DFT results

gaseous Fe(C4H6), name: (butadiene)iron by CCSD(T)//ωB97X-D3(BJ) (remark: not checked against measurements; a ground state's spin is unsure) → electron affinity (adiabatic) 0.51 eV, VDE of the anion 0.58 eV
gaseous OSiMe3, name: trimethylsiloxyl radical by PBE0-D3(BJ)//ωB97X-D3(BJ) (remark: this method's mean absolute error is over its lab check's limit) → electron affinity (adiabatic) 2.74 eV
gaseous W(tBu)Cl4, name: (tert-butyl)tetrachlorotungsten by ωB97M-V//ωB97X-D3(BJ) (remark: not checked against measurements) → electron affinity (adiabatic) 3.09 eV
gaseous Mo(NtBu)Br2, name: dibromo(tert-butylimido)molybdenum by ωB97M-V//ωB97X-D3(BJ) (remark: not checked against measurements; a ground state's spin is unsure) → electron affinity (adiabatic) 1.70 eV, VDE of the anion 2.35 eV
gaseous Ga(NH2)3, name: triamidogallium by ωB97M-V//ωB97X-D3(BJ) (remark: not checked against measurements; the ion is at best metastable) → electron affinity (adiabatic) -0.27 eV, VDE of the anion 0.64 eV
gaseous CF2BrCFBr by ωB97M-V//ωB97X-D3(BJ) (remark: not checked against measurements) → adiabatic electron affinity (AEA) with the anion as a loose complex of fragments 2.92 eV
gaseous GeMe3(OCH2CF3), name: trimethyl(2,2,2-trifluoroethoxy)germane by PBE0-D3(BJ)//ωB97X-D3(BJ) (remark: not checked against measurements; the ion is at best metastable; a dipole-bound anion wouldn't show in this basis) → electron affinity (adiabatic) -0.67 eV
gaseous AuF2, name: gold difluoride by PBE0-D3(BJ)//ωB97X-D3(BJ) (remark: not checked against measurements; includes a large, rough spin-orbit shift) → electron affinity (adiabatic) 4.06 eV
gaseous Al(nPr)Cl2, name: dichloro(propyl)aluminium by PBE0-D3(BJ)//ωB97X-D3(BJ) (remark: not checked against measurements) → electron affinity (adiabatic) 0.93 eV, VDE of the anion 2.00 eV
gaseous SnH2(NEt2), name: (diethylamido)dihydridotin by ωB97M-V//ωB97X-D3(BJ) (remark: not checked against measurements) → electron affinity (adiabatic) 1.89 eV
gaseous WSCl, name: chlorosulfidotungsten by ωB97M-V//ωB97X-D3(BJ) (remark: not checked against measurements; a ground state's spin is unsure) → electron affinity (adiabatic) 2.25 eV, VDE of the anion 2.36 eV
gaseous W(iPr)Cl4, name: tetrachloro(isopropyl)tungsten by ωB97M-V//ωB97X-D3(BJ) (remark: not checked against measurements) → electron affinity (adiabatic) 3.06 eV
gaseous BMe2(StBu), name: (tert-butanethiolato)dimethylborane by PBE0-D3(BJ)//ωB97X-D3(BJ) (remark: not checked against measurements; the ion is at best metastable) → electron affinity (adiabatic) -0.48 eV, VDE of the anion 0.43 eV
gaseous NiPr2, name: diisopropylaminyl radical by PBE0-D3(BJ)//ωB97X-D3(BJ) (remark: this method's mean absolute error is over its lab check's limit) → electron affinity (adiabatic) 0.63 eV
gaseous Fe(CO)2(N2), name: dicarbonyl(dinitrogen)iron by ωB97M-V//ωB97X-D3(BJ) (remark: not checked against measurements; a ground state's spin is unsure; spin-contaminated) → electron affinity (adiabatic) 0.99 eV
gaseous Ta(NMe2)5, name: pentakis(dimethylamido)tantalum (PDMAT) by PBE0-D3(BJ)//ωB97X-D3(BJ) (remark: not checked against measurements; the ion is at best metastable) → electron affinity (adiabatic) -0.21 eV, VDE of the anion 0.32 eV
gaseous MoMe(CO), name: carbonyl(methyl)molybdenum by B2GP-PLYP-D3(BJ)//ωB97X-D3(BJ) (remark: not checked against measurements; a ground state's spin is unsure) → electron affinity (adiabatic) 0.80 eV, VDE of the anion 1.09 eV
gaseous BBr2BBr by ωB97M-V//ωB97X-D3(BJ) (remark: not checked against measurements; a ground state's spin is unsure) → electron affinity (adiabatic) 1.76 eV
gaseous SF4, name: sulfur tetrafluoride by PBE0-D3(BJ)//ωB97X-D3(BJ) (remark: this method's mean absolute error is over its lab check's limit) → electron affinity (adiabatic) 1.67 eV
gaseous SCl3, name: sulfur trichloride by r2SCAN-D4//ωB97X-D3(BJ) (remark: this method's mean absolute error is over its lab check's limit) → electron affinity (adiabatic) 3.69 eV
gaseous Mo(CO)6, name: hexacarbonylmolybdenum by B2GP-PLYP-D3(BJ)//ωB97X-D3(BJ) (remark: not checked against measurements) → electron affinity (adiabatic) 0.37 eV, VDE of the anion 1.24 eV
gaseous TeOCl2, name: dichlorooxotellurium by PBE0-D3(BJ)//ωB97X-D3(BJ) (remark: this method's mean absolute error is over its lab check's limit) → electron affinity (adiabatic) 2.77 eV
gaseous SiF3(OMe), name: trifluoro(methoxy)silane by B2GP-PLYP-D3(BJ)//ωB97X-D3(BJ) (remark: not checked against measurements; the ion is at best metastable) → electron affinity (adiabatic) -0.82 eV, VDE of the anion 1.68 eV
gaseous GaH2(NMe2), name: (dimethylamido)dihydridogallium by r2SCAN-D4//ωB97X-D3(BJ) (remark: not checked against measurements; the ion is at best metastable) → electron affinity (adiabatic) 0.12 eV, VDE of the anion 0.80 eV
gaseous Ni(OH)(acac), name: (acetylacetonato)(hydroxo)nickel by ωB97M-V//ωB97X-D3(BJ) (remark: not checked against measurements) → electron affinity (adiabatic) 1.14 eV, VDE of the anion 1.49 eV
gaseous LaF, name: lanthanum monofluoride by B2GP-PLYP-D3(BJ)//ωB97X-D3(BJ) (remark: not checked against measurements; spin-contaminated) → electron affinity (adiabatic) 0.67 eV, VDE of the anion 0.76 eV
gaseous GaCl(NMe3), name: chloro(trimethylamine)gallium by CCSD(T)//ωB97X-D3(BJ) (remark: not checked against measurements; more diffuse functions might bind the anion more; the ion is at best metastable; a dipole-bound anion wouldn't show in this basis) → electron affinity (adiabatic) -0.11 eV
gaseous Co(CO)2(NO)(NH3), name: amminedicarbonyl(nitrosyl)cobalt by B2GP-PLYP-D3(BJ)//ωB97X-D3(BJ) (remark: not checked against measurements; the ion is at best metastable) → electron affinity (adiabatic) -0.14 eV, VDE of the anion 0.53 eV
gaseous CF2ClCF2Cl, name: 1,2-dichlorotetrafluoroethane by B2GP-PLYP-D3(BJ)//ωB97X-D3(BJ) (remark: not checked against measurements) → electron affinity (adiabatic, anion much stretched) 0.78 eV, VDE at the anion's greatly elongated equilibrium geometry 3.03 eV
gaseous SiH3CH by ωB97M-V//ωB97X-D3(BJ) (remark: not checked against measurements) → electron affinity (adiabatic) 1.13 eV
gaseous C2F5CH2OH, name: 2,2,3,3,3-pentafluoro-1-propanol by B2GP-PLYP-D3(BJ)//ωB97X-D3(BJ) (remark: not checked against measurements) → adiabatic electron affinity (AEA) with the anion as a loose complex of fragments 0.33 eV, VDE (fragmented anion, loosely held together) 4.78 eV
gaseous BMe(NMe2), name: (dimethylamido)(methyl)boron by ωB97M-V//ωB97X-D3(BJ) (remark: not checked against measurements; more diffuse functions might bind the anion more; the ion is at best metastable) → electron affinity (adiabatic) -0.07 eV, VDE of the anion 0.14 eV